| formula | space group | case | method | electron affinity [eV] |
|---|---|---|---|---|
| monoclinic Cd2 Mg2 S3 Se1 | Cm | (010)-oriented surface, 4.1 Å film | sX-LDA | 3.6 |
| orthorhombic strontium hafnium sulfide Sr2HfS4 | Pbam | (100)-oriented surface, 18.2 Å film | HSE06 hybrid DFT | 3.3 |